Crystal	Space group	System	Theory	Remark	Result	experiment
AlGaN₂	Pmc2₁	temperature: 300, bands: hse06, carriers: holes, doping: 19	AMSET (r2SCAN's bands fitted to HSE06's, with spin-orbit coupling)	-	hole mobility at 300 K (AMSET) 46 cm² V⁻¹ s⁻¹; hole mobility μh at 300 K along the second-highest-mobility axis (AMSET) 46 cm² V⁻¹ s⁻¹; POP share of the total hole scattering rate at 300 K (pure crystal) 63 %; hole POP scattering rate at 300 K (undoped crystal) 14.2 per ps; AMSET-calculated mobility at 300 K for a hole concentration of 10¹⁹ cm⁻³ 18 cm² V⁻¹ s⁻¹; AMSET electrical conductivity at 300 K for a hole concentration of 10¹⁹ cm⁻³ 29 S/cm	Al0.5Ga0.5N (alloy, wurtzite, P63mc): hole mobility = 2.7 cm²/(V s) (film, 2.2e+17 carriers per cm³, p-type, Mg-doped, on AlN/sapphire template)
As₇In₄Rb₉	P-1	-	r2SCAN+rVV10	-	K0 20 GPa	-
inverse spinel In₂MgO₄	Imma	-	HSE06, with r2SCAN's spin-orbit correction	-	theoretical bandgap of the photodiode absorber 2.97 eV	-
BeInGaSnAs4	I-4	(121) surface	DFT (r2SCAN)	-	γ_surf 0.78 J/m^2	-
Li₂O₂V	P-3m1	-	r2SCAN+U	-	net spin moment 0.00 μ_B/atom	-
α-HgS	-	temperature: 600, bands: hse06, carriers: electrons, doping: 19	AMSET without the carriers' screening of phonons (r2SCAN's bands fitted to HSE06's, with spin-orbit coupling)	-	thermoelectric power from AMSET for 10¹⁹ electrons/cm³ at 600 K -329 uV/K; maximum n-type power factor at 600 K (AMSET) 5.6 μW/(cm K²); n-type PF_max at 600 K (AMSET, best axis) 7.4 μW/(cm K²); AMSET n-type PF_best/PF_worst at 600 K and the optimal doping for the best axis 1.6; maximum figure of merit zT under electron doping at 600 K using an assumed lattice thermal conductivity 0.23	-
CuGe₂InN₄	I-4	temperature: 300, grain: 20	Boltzmann equation in PET-MAD, on a structure that the potential relaxed and DFT didn't	without scattering by electrons; metallic, and in good metals electrons carry most of the heat; the lattice part leaves out scattering by electrons, so may be too high	phononic thermal conductivity κph parallel to the crystallographic b axis at 300 K from the BTE with a machine learning potential (MLP) 10.86 W m-1 K-1; lattice thermal conductivity along the c axis at 300 K (BTE, MLIP) 12.98 W m-1 K-1; mean phonon thermal conductivity κph at 300 K and 20 nm grain size from the Boltzmann transport equation with a machine-learned interatomic potential 2.79 W m-1 K-1	-
In₁₄Mg₃N₂₄Sn₃Y₄	P3	-	DFT (r2SCAN)	-	mean atomic volume 15.2 A^3/atom	-